{"compound": "BiInTe", "space_group": "Pnma", "method": "r2SCAN+rVV10", "bulk modulus B [GPa]": 25}
{"compound": "Yb2C", "space_group": "#164", "method": "r2SCAN meta-GGA", "bulk modulus B [GPa]": 34}
{"compound": "Be5TiN4", "space_group": "Pbcm", "method": "r2SCAN meta-GGA", "bulk modulus B [GPa]": 231}
{"compound": "LaNiIr", "space_group": "Imma", "method": "r2SCAN meta-GGA", "bulk modulus B [GPa]": 148}
{"compound": "CuRh4MnSr4", "space_group": "#10", "method": "r2SCAN meta-GGA", "bulk modulus B [GPa]": 28}
{"compound": "Hg2Mg2Ag2Tl3NaS10", "space_group": "#21", "method": "r2SCAN meta-GGA", "bulk modulus B [GPa]": 52}
{"compound": "Cd3Pt5", "space_group": "#123", "method": "r2SCAN meta-GGA", "bulk modulus B [GPa]": 182}
{"compound": "BiCa2Cs2Sb", "space_group": "#129", "method": "r2SCAN+rVV10", "bulk modulus B [GPa]": 19}